Computed values

At the rev-vdW-DF2 level, Si-terminated IrSi(011) slab (axes b < a < c) carrying adsorbed SiICH2CHCH2 shows a r(Si–I) within the adsorbate of 2.64 angstrom.
According to rev-vdW-DF2, SiIN(C(CH3)(NCH(CH3)2))(CH(CH3)2) on Si-terminated CoSi2(111) has a r(Si–I) within the adsorbate of 2.53 angstrom.
At the rev-vdW-DF2 level, SiICH3(ads) on NbSi2(10-12) with Si termination (remark: some starts fell apart, so it may be short-lived) shows a r(Si–I) within the adsorbate of 2.90 angstrom.